Q: What does GW (G0W0@r2SCAN) give for Al_In^0 in InAl3P2As2 [P3m1] (supercell size: 72 atoms)?
A: The calculated largest spacing between adjacent energy levels near the Fermi level is 2.220 eV and the calculated occupied-unoccupied gap is 2.220 eV.

Q: What does revPBE0 give for S_O (site 1 of 2) in NaMn3O6 [C2/m] (site fraction 1/18) (remark: doubtful: the result may have an error that comes from the set-up or the analysis)?
A: The calculated largest spacing between adjacent energy levels near the Fermi level is 1.206 eV.

Q: What does rVV10 give for a two-dimensional crystal of Mo2S3Te [C2/m] (N = 2 layers)?
A: The calculated E_gap is 1.0 eV.

Task: estimate the PBEsol result for Y substituting for Ca in Ca6VO8 [Fm-3m] (1 in 12).
Answer: degree of spin polarisation around EF 99.49 %, M_tot per cell 3 Bohr magnetons and max. atomic spin moment ms 1.171 Bohr magnetons